Simulation summary

Task: estimate the HSE06 hybrid DFT result for HfNiGe (Pnma) (remark: doubtful: it includes the strain energy of another functional's geometry).
Answer: enthalpy of formation -0.8 eV atom⁻¹

Q: What does GGA-PBEsol give for Cu$_{3}$In (P6$_{3}$/mmc, hexagonal)?
A: The enthalpy of formation is 0.0 eV atom⁻¹.

Q: What does PBEsol+D3(BJ) give for BaLaGe$_{2}$ (Cmcm, orthorhombic) (remark: doubtful: it includes the strain energy of another functional's geometry)?
A: The enthalpy of formation is -0.8 eV atom⁻¹.

Task: estimate the r2SCAN meta-GGA result for Cu$_{2}$Sn$_{3}$ (R$\bar{3}$c, rhombohedral).
Answer: enthalpy of formation 0.1 eV atom⁻¹

Q: What does r2SCAN+D3(BJ)-ATM+SOC give for Hf2CuZn6 (P-3m1) (remark: doubtful: it includes the strain energy of another functional's geometry)?
A: The enthalpy of formation is -0.2 eV atom⁻¹.

Task: estimate the DFT-LDA result for Sc$_{2}$ZrO (P6$_{3}$/mmc, hexagonal) (remark: doubtful: it includes the strain energy of another functional's geometry).
Answer: enthalpy of formation -1.7 eV atom⁻¹

Task: estimate the vdW-DF-C09 result for W$_{6}$PdIr (Pm$\bar{3}$, cubic).
Answer: enthalpy of formation 0.1 eV atom⁻¹

Task: estimate the MS-PBEl result for YScAs (P4/nmm, tetragonal) (remark: doubtful: it includes the strain energy of another functional's geometry).
Answer: enthalpy of formation -1.1 eV atom⁻¹

Q: What does r2SCAN meta-GGA give for KRbSn$_{2}$S$_{3}$ (R$\bar{3}$m, rhombohedral)?
A: The enthalpy of formation is -0.9 eV atom⁻¹.

Task: estimate the SG4 result for TiCuAu8 (C2/m) (remark: doubtful: it includes the strain energy of another functional's geometry).
Answer: enthalpy of formation -0.1 eV atom⁻¹

Task: estimate the TM result for ThOHCl (R-3m) (remark: doubtful: it includes the strain energy of another functional's geometry).
Answer: enthalpy of formation -2.5 eV atom⁻¹

Task: estimate the r2SCAN+rVV10 result for Cd$_{2}$Zn$_{4}$S$_{3}$Se$_{3}$ (Cm, monoclinic) (remark: doubtful: it includes the strain energy of another functional's geometry).
Answer: enthalpy of formation -0.8 eV atom⁻¹

Task: estimate the GGA-PBEsol result for YRu$_{4}$P$_{2}$ (P4$_{2}$/mnm, tetragonal).
Answer: enthalpy of formation -0.8 eV atom⁻¹

Task: estimate the r2SCAN meta-GGA result for Y2RuF2 (I4/mmm) (remark: doubtful: it includes the strain energy of another functional's geometry).
Answer: enthalpy of formation -2.5 eV atom⁻¹

Q: What does GGA-PBEsol give for BaAuIn2Si (I4mm)?
A: The enthalpy of formation is -0.5 eV atom⁻¹.

Q: What does GGA-PBEsol give for HfRuFeGa (F$\bar{4}$3m, cubic)?
A: The enthalpy of formation is -0.4 eV atom⁻¹.